Relaxed structures from a DFT study of interstitial N at the Si core of the 90° Shockley partial in SiC (F-43m)

They can include metastable forms and reference structures, such as a clean host or a free molecule. Learned potentials proposed many of the starting structures, and made any amorphous part.

The defect in the dipole's cell (C288NSi288, net moment 1 μB), relaxed in r2SCAN:
577
Lattice="15.0888 -15.1411 0.0158 16.9147 15.1411 -0.0209 0 0 12.3218" pbc="T T T"
Si 19.159 -9.771 0.009
C 8.442 -7.869 0.019
C 13.827 -7.882 0.006
C 19.144 -7.892 0.008
Si 15.613 -7.26 0.006
Si 20.91 -7.269 0.004
Si 10.241 -7.226 0.007
C 15.651 -5.368 0.006
C 20.928 -5.393 0.008
Si 22.698 -4.792 0.023
Si 6.589 -4.691 0.013
Si 12.096 -4.708 0.003
Si 17.439 -4.743 0.004
C 17.548 -2.852 0.001
C 22.751 -2.906 0.025
C 27.831 -2.917 0.005
C 6.501 -2.807 0.015
Si 14.055 -2.195 0
C 2.579 -0.317 0.009
C 14.319 -0.311 0.002
Si 6.036 0.336 0.012
C 16.295 2.211 -0.003
C 27.268 2.162 0.004
Si 18.093 2.841 -0.006
Si 29.044 2.833 -0.009
Si 12.846 2.905 0
C 18.16 4.732 0
C 23.553 4.688 0.028
C 12.876 4.769 0.006
Si 25.354 5.341 0.005
Si 14.637 5.379 0.003
Si 19.955 5.354 0.004
C 9.339 7.24 -0.003
C 14.632 7.254 0.005
C 19.963 7.251 0.001
Si 11.102 7.852 0.019
Si 16.394 7.885 -0.001
Si 21.752 7.889 0.006
C 11.074 9.714 0.046
C 16.344 9.769 -0.008
C 21.717 9.789 -0.004
Si 12.817 10.355 0.004
Si 18.102 10.403 -0.013
Si 10.946 0.51 0.131
Si 23.549 2.76 0.064
Si 24.518 -2.324 0.169
C 25.053 -0.499 0.604
Si 8.858 0.534 1.163
C 26.586 -0.492 1.314
C 13.051 -12.934 1.544
Si 14.815 -12.298 1.547
C 14.741 -10.408 1.547
C 20.047 -10.415 1.541
Si 16.511 -9.78 1.547
C 11.132 -7.878 1.547
C 16.496 -7.893 1.546
C 21.778 -7.901 1.541
Si 12.934 -7.25 1.548
Si 18.268 -7.266 1.546
C 18.297 -5.382 1.545
C 12.973 -5.347 1.548
Si 20.07 -4.763 1.547
Si 14.78 -4.73 1.546
Si 9.372 -4.628 1.525
C 20.153 -2.877 1.541
C 3.686 -2.849 1.509
C 14.895 -2.836 1.547
C 9.467 -2.689 1.458
Si 5.426 -2.198 1.5
Si 16.71 -2.208 1.539
Si 11.387 -2.134 1.52
C 22.175 -0.384 1.49
C 16.954 -0.321 1.526
Si 3.443 0.325 1.544
Si 18.775 0.308 1.498
Si 30.164 0.312 1.508
C 3.266 2.212 1.53
C 13.673 2.23 1.542
C 18.973 2.198 1.528
C 8.488 2.334 1.458
Si 5.015 2.835 1.528
Si 20.805 2.805 1.533
Si 15.447 2.853 1.54
Si 10.233 2.965 1.523
C 15.504 4.738 1.542
C 20.852 4.711 1.542
C 26.246 4.674 1.538
C 10.232 4.807 1.538
Si 6.704 5.379 1.513
Si 12 5.39 1.545
Si 17.28 5.365 1.54
C 17.282 7.252 1.54
Si 13.745 7.875 1.547
Si 19.058 7.881 1.539
C 13.702 9.75 1.547
C 19.006 9.769 1.532
Si 15.447 10.393 1.534
Si 20.774 10.413 1.525
C 15.346 12.278 1.52
Si 17.078 12.926 1.515
C 16.874 14.819 1.513
Si 11.134 -9.797 1.551
Si 23.545 -7.301 1.551
Si 7.545 -7.213 1.562
C 23.539 -5.452 1.56
C 7.544 -5.27 1.555
Si 25.286 -4.84 1.624
Si 21.926 -2.276 1.554
Si 26.956 -2.329 1.553
C 5.238 -0.312 1.551
C 11.796 -0.275 1.587
Si 13.538 0.341 1.557
Si 26.271 2.733 1.551
Si 22.658 5.335 1.567
C 11.988 7.248 1.556
C 22.666 7.261 1.55
C 25.257 -2.996 1.713
C 24.388 2.111 1.656
Si 23.922 0.233 1.869
C 9.249 -0.111 2.931
Si 8.85 -1.898 3.023
C 29.269 -0.335 3.008
Si 21.348 0.268 3.019
Si 27.397 0.267 2.962
Si 7.603 2.909 3.012
C 7.589 4.772 3.046
C 15.716 -12.932 3.085
Si 17.471 -12.3 3.086
C 12.052 -10.418 3.087
C 17.401 -10.416 3.085
Si 13.837 -9.782 3.086
Si 19.162 -9.79 3.08
C 8.444 -7.872 3.095
C 13.827 -7.886 3.086
C 19.138 -7.911 3.083
Si 15.613 -7.261 3.085
Si 20.898 -7.289 3.081
Si 10.239 -7.219 3.084
C 15.651 -5.37 3.085
C 20.905 -5.429 3.086
C 10.265 -5.288 3.072
Si 22.668 -4.852 3.093
Si 12.092 -4.694 3.088
Si 17.438 -4.744 3.084
Si 6.596 -4.634 3.094
C 22.675 -3.025 3.09
C 17.544 -2.854 3.081
C 27.835 -2.904 3.101
C 12.194 -2.792 3.097
C 6.237 -2.732 3.094
Si 2.805 -2.215 3.082
Si 14.049 -2.186 3.092
Si 19.333 -2.229 3.078
N 7.181 -1.599 3.058
C 2.605 -0.323 3.08
C 14.324 -0.303 3.113
C 19.556 -0.339 3.057
Si 6.116 0.178 3.138
Si 0.811 0.316 3.067
Si 16.127 0.324 3.086
Si 10.98 0.439 3.101
C 5.897 2.194 3.055
C 16.303 2.212 3.079
C 21.666 2.157 3.096
C 27.244 2.167 3.063
C 11.073 2.299 3.067
Si 18.1 2.839 3.074
Si 29.033 2.822 3.058
Si 12.834 2.887 3.08
C 18.165 4.732 3.078
C 23.55 4.688 3.128
C 12.867 4.757 3.085
Si 25.355 5.338 3.085
Si 9.348 5.393 3.075
Si 14.632 5.372 3.083
Si 19.959 5.355 3.082
C 9.337 7.246 3.084
C 14.628 7.249 3.085
C 19.967 7.257 3.079
Si 11.104 7.846 3.102
Si 16.391 7.88 3.08
Si 21.756 7.904 3.084
C 11.083 9.698 3.129
C 16.34 9.765 3.075
C 21.718 9.82 3.073
Si 12.817 10.358 3.094
Si 18.097 10.397 3.071
C 17.977 12.285 3.061
Si 14.449 12.916 3.054
Si 23.538 2.762 3.184
Si 24.354 -2.35 3.266
C 23.845 -0.514 3.731
C 22.309 -0.505 4.405
Si 8.257 0.531 4.354
C 26.729 -0.379 4.546
C 13.038 -12.937 4.62
Si 14.811 -12.303 4.624
C 14.738 -10.412 4.626
C 20.05 -10.416 4.615
Si 11.152 -9.774 4.628
Si 16.51 -9.784 4.624
C 11.142 -7.865 4.622
C 16.493 -7.896 4.625
C 21.781 -7.898 4.621
Si 18.265 -7.271 4.621
Si 23.546 -7.291 4.639
Si 7.544 -7.216 4.633
Si 12.939 -7.245 4.625
C 18.292 -5.389 4.624
C 23.541 -5.435 4.645
C 7.545 -5.277 4.624
C 12.978 -5.347 4.623
Si 20.063 -4.777 4.623
Si 14.783 -4.731 4.625
Si 9.372 -4.635 4.612
C 20.139 -2.901 4.621
C 14.901 -2.841 4.627
C 9.46 -2.699 4.619
Si 21.908 -2.333 4.612
Si 26.951 -2.272 4.631
Si 16.712 -2.208 4.623
C 16.956 -0.321 4.623
Si 3.431 0.32 4.624
Si 18.756 0.312 4.604
Si 30.145 0.31 4.568
C 3.271 2.209 4.609
C 13.663 2.231 4.626
C 18.961 2.203 4.618
C 8.474 2.336 4.573
Si 5.021 2.834 4.591
Si 15.444 2.85 4.62
Si 20.785 2.82 4.621
Si 26.341 2.812 4.636
Si 10.231 2.926 4.608
C 15.502 4.736 4.623
C 20.845 4.721 4.627
C 26.281 4.718 4.62
C 10.228 4.781 4.614
Si 22.651 5.347 4.648
Si 6.707 5.379 4.592
Si 11.996 5.38 4.629
Si 17.28 5.362 4.62
C 11.987 7.241 4.64
C 17.282 7.25 4.62
C 22.663 7.267 4.627
Si 13.745 7.87 4.628
Si 19.058 7.877 4.619
C 13.705 9.742 4.628
C 19.004 9.764 4.614
Si 15.447 10.395 4.616
Si 20.772 10.404 4.619
C 15.346 12.284 4.602
Si 17.081 12.928 4.603
C 16.876 14.821 4.581
Si 25.295 -4.829 4.684
C 25.271 -2.976 4.739
C 3.678 -2.862 4.659
Si 5.408 -2.209 4.687
Si 11.346 -2.137 4.662
C 5.183 -0.335 4.671
C 11.632 -0.248 4.702
Si 13.478 0.349 4.656
C 24.56 2.145 4.739
Si 24.987 0.261 4.952
C 7.848 -0.279 5.999
Si 21.521 0.258 6.049
C 10.271 -5.313 6.147
Si 8.317 -2.131 6.072
C 19.645 -0.343 6.103
C 29.353 -0.338 6.124
Si 27.562 0.266 6.08
C 5.894 2.231 6.141
C 21.698 2.157 6.138
Si 7.601 2.933 6.116
C 7.586 4.785 6.134
Si 14.454 12.908 6.144
C 15.715 -12.93 6.164
Si 17.471 -12.298 6.161
C 12.056 -10.41 6.169
C 17.403 -10.411 6.162
Si 13.84 -9.778 6.168
Si 19.162 -9.774 6.151
C 8.443 -7.871 6.174
C 13.827 -7.882 6.167
C 19.145 -7.893 6.157
Si 15.613 -7.26 6.166
Si 20.91 -7.268 6.161
Si 10.241 -7.228 6.162
C 15.65 -5.368 6.167
C 20.928 -5.393 6.166
Si 22.698 -4.792 6.183
Si 6.593 -4.692 6.168
Si 12.096 -4.709 6.164
Si 17.439 -4.743 6.164
C 17.548 -2.852 6.163
C 22.751 -2.906 6.184
C 27.832 -2.916 6.168
C 6.508 -2.806 6.152
C 12.22 -2.816 6.171
Si 2.813 -2.206 6.19
Si 14.055 -2.196 6.17
Si 19.344 -2.227 6.154
C 2.617 -0.314 6.18
C 14.321 -0.312 6.173
Si 0.808 0.319 6.156
Si 6.064 0.341 6.162
Si 16.115 0.322 6.157
C 16.295 2.211 6.162
C 27.268 2.162 6.164
C 11.093 2.356 6.162
Si 18.094 2.842 6.157
Si 23.549 2.76 6.225
Si 29.044 2.833 6.152
Si 12.845 2.904 6.165
C 18.16 4.732 6.162
C 23.553 4.688 6.188
C 12.876 4.769 6.169
Si 25.354 5.34 6.163
Si 9.35 5.389 6.153
Si 14.637 5.379 6.165
Si 19.955 5.355 6.166
C 9.34 7.241 6.161
C 14.633 7.255 6.167
C 19.964 7.252 6.162
Si 11.102 7.853 6.182
Si 16.395 7.886 6.161
Si 21.752 7.89 6.166
C 11.075 9.714 6.209
C 16.346 9.771 6.158
C 21.719 9.79 6.154
Si 12.818 10.356 6.167
Si 18.105 10.405 6.156
C 17.982 12.294 6.158
Si 24.518 -2.324 6.329
Si 10.943 0.512 6.303
C 25.053 -0.499 6.764
Si 8.833 0.51 7.357
C 26.584 -0.491 7.475
C 9.404 -2.729 7.607
C 8.466 2.321 7.637
C 13.054 -12.932 7.704
Si 14.819 -12.297 7.706
C 14.743 -10.408 7.706
C 20.04 -10.384 7.688
Si 11.133 -9.797 7.711
Si 16.514 -9.781 7.704
C 11.131 -7.878 7.707
C 16.497 -7.893 7.704
C 21.778 -7.89 7.7
Si 12.933 -7.251 7.708
Si 18.269 -7.267 7.701
Si 23.546 -7.296 7.713
Si 7.544 -7.225 7.719
C 18.298 -5.383 7.703
C 23.539 -5.449 7.721
C 7.545 -5.294 7.706
C 12.97 -5.349 7.71
Si 20.07 -4.763 7.706
Si 9.365 -4.655 7.669
Si 14.779 -4.733 7.709
C 20.154 -2.877 7.701
C 3.808 -2.815 7.714
C 14.893 -2.839 7.714
Si 21.926 -2.276 7.714
Si 26.954 -2.328 7.714
Si 16.71 -2.21 7.703
Si 5.601 -2.148 7.726
Si 11.344 -2.148 7.689
C 22.176 -0.384 7.65
C 16.954 -0.323 7.69
Si 3.482 0.335 7.715
Si 13.519 0.33 7.723
Si 18.775 0.307 7.661
Si 30.167 0.314 7.668
C 3.269 2.219 7.688
C 13.664 2.221 7.706
C 18.973 2.197 7.69
Si 26.271 2.734 7.711
Si 15.44 2.85 7.704
Si 20.804 2.804 7.695
Si 4.994 2.887 7.671
Si 10.215 2.952 7.692
C 15.502 4.737 7.704
C 20.852 4.71 7.704
C 26.246 4.674 7.698
C 10.227 4.798 7.703
Si 22.658 5.332 7.727
Si 6.702 5.395 7.671
Si 11.995 5.383 7.708
Si 17.281 5.368 7.702
C 11.988 7.244 7.719
C 17.288 7.258 7.701
C 22.666 7.256 7.709
Si 13.745 7.873 7.709
Si 19.068 7.891 7.7
C 13.703 9.749 7.71
C 19.03 9.786 7.695
Si 15.449 10.395 7.698
Si 20.81 10.43 7.695
C 15.347 12.28 7.688
Si 17.08 12.929 7.688
C 16.88 14.821 7.672
Si 25.286 -4.838 7.786
C 5.34 -0.264 7.763
C 11.772 -0.296 7.756
C 24.388 2.111 7.816
C 25.255 -2.995 7.874
Si 23.922 0.234 8.029
C 9.11 -0.277 9.074
Si 27.395 0.269 9.121
C 15.718 -12.929 9.245
Si 17.47 -12.295 9.248
C 12.052 -10.416 9.248
C 17.401 -10.411 9.245
Si 13.838 -9.782 9.246
Si 19.157 -9.775 9.24
C 13.827 -7.887 9.247
C 19.137 -7.902 9.243
Si 15.614 -7.263 9.245
Si 20.898 -7.282 9.242
Si 10.236 -7.223 9.246
C 15.652 -5.372 9.246
C 20.905 -5.424 9.247
C 10.255 -5.294 9.235
Si 12.082 -4.701 9.249
Si 17.439 -4.747 9.244
C 17.547 -2.857 9.242
Si 2.851 -2.201 9.245
Si 19.334 -2.23 9.239
Si 8.601 -2.104 9.188
C 2.616 -0.311 9.237
C 19.558 -0.341 9.218
C 29.267 -0.334 9.166
Si 0.815 0.32 9.224
Si 16.121 0.321 9.247
Si 21.348 0.267 9.18
C 11.03 2.239 9.225
C 16.3 2.21 9.24
C 27.244 2.169 9.224
C 5.834 2.34 9.226
Si 18.099 2.839 9.234
Si 29.033 2.824 9.218
Si 7.588 2.943 9.182
Si 12.804 2.856 9.24
C 12.853 4.736 9.246
C 18.166 4.734 9.239
C 7.586 4.796 9.207
Si 25.354 5.335 9.247
Si 9.347 5.398 9.237
Si 14.624 5.363 9.244
Si 19.961 5.358 9.243
C 14.627 7.244 9.246
C 9.338 7.25 9.245
C 19.976 7.265 9.24
Si 16.393 7.882 9.241
Si 21.769 7.907 9.245
C 16.349 9.769 9.236
C 21.755 9.83 9.235
Si 18.112 10.406 9.233
C 18.007 12.295 9.222
Si 14.443 12.917 9.214
C 8.442 -7.878 9.257
Si 22.668 -4.849 9.254
Si 6.647 -4.637 9.254
C 22.675 -3.023 9.251
C 27.831 -2.903 9.262
C 12.168 -2.802 9.26
C 6.638 -2.672 9.25
Si 14.034 -2.192 9.253
C 14.314 -0.309 9.274
Si 10.883 0.349 9.26
C 21.667 2.156 9.257
Si 23.538 2.761 9.345
C 23.55 4.685 9.289
Si 11.105 7.847 9.264
C 11.083 9.699 9.29
Si 12.816 10.358 9.255
Si 24.353 -2.348 9.427
Si 6.02 0.49 9.371
C 23.845 -0.514 9.892
Si 8.113 0.506 10.43
C 22.309 -0.505 10.566
C 26.729 -0.378 10.707
Si 30.141 0.311 10.725
C 8.451 2.316 10.714
C 16.87 14.823 10.733
C 13.037 -12.936 10.78
Si 14.81 -12.302 10.785
C 14.738 -10.411 10.788
C 20.037 -10.38 10.792
Si 11.151 -9.774 10.79
Si 16.51 -9.783 10.787
C 11.14 -7.864 10.786
C 16.494 -7.896 10.787
C 21.78 -7.888 10.783
Si 18.266 -7.271 10.786
Si 23.546 -7.287 10.799
Si 7.543 -7.225 10.798
Si 12.938 -7.246 10.786
C 18.293 -5.389 10.787
C 23.541 -5.432 10.806
C 7.544 -5.297 10.796
C 12.975 -5.349 10.784
Si 20.064 -4.776 10.786
Si 25.295 -4.827 10.844
Si 9.36 -4.653 10.791
Si 14.782 -4.733 10.785
C 20.14 -2.901 10.783
C 3.786 -2.834 10.779
C 14.899 -2.843 10.783
C 9.394 -2.726 10.797
Si 21.908 -2.332 10.773
Si 26.949 -2.271 10.791
Si 5.561 -2.151 10.784
Si 16.711 -2.21 10.781
Si 11.3 -2.149 10.817
C 5.158 -0.291 10.827
C 16.955 -0.323 10.781
Si 3.41 0.326 10.798
Si 13.458 0.341 10.809
Si 18.755 0.311 10.763
C 3.259 2.22 10.779
C 13.653 2.223 10.782
C 18.961 2.202 10.777
Si 15.438 2.846 10.778
Si 20.784 2.819 10.781
Si 26.341 2.813 10.797
Si 4.988 2.893 10.78
Si 10.207 2.903 10.762
C 15.5 4.734 10.782
C 20.845 4.72 10.787
C 26.281 4.718 10.783
C 10.221 4.767 10.771
Si 22.651 5.344 10.809
Si 6.703 5.392 10.757
Si 11.989 5.371 10.788
Si 17.28 5.364 10.78
C 11.985 7.235 10.799
C 17.287 7.254 10.78
C 22.663 7.262 10.791
Si 13.743 7.866 10.787
Si 19.066 7.885 10.78
C 13.704 9.74 10.787
C 19.024 9.778 10.773
Si 15.447 10.395 10.773
Si 20.802 10.421 10.773
C 15.343 12.284 10.755
Si 17.077 12.929 10.751
C 25.27 -2.975 10.9
C 11.6 -0.267 10.857
C 24.56 2.145 10.901
Si 24.987 0.261 11.113
C 7.827 -0.274 12.156
Si 21.521 0.258 12.209
Si 27.562 0.266 12.241
C 15.708 -12.93 12.327
Si 17.464 -12.295 12.332
C 12.056 -10.41 12.331
C 17.4 -10.409 12.329
Si 13.84 -9.778 12.33
C 10.27 -5.309 12.321
C 12.22 -2.815 12.318
Si 2.803 -2.206 12.304
Si 19.344 -2.227 12.314
Si 8.307 -2.12 12.292
C 19.645 -0.343 12.263
C 29.352 -0.338 12.283
Si 0.79 0.318 12.313
Si 16.114 0.322 12.312
C 5.889 2.232 12.3
C 21.698 2.158 12.298
C 11.096 2.355 12.313
Si 7.6 2.927 12.264
C 7.585 4.782 12.289
Si 9.348 5.386 12.309
C 17.975 12.29 12.286
Si 14.454 12.908 12.299
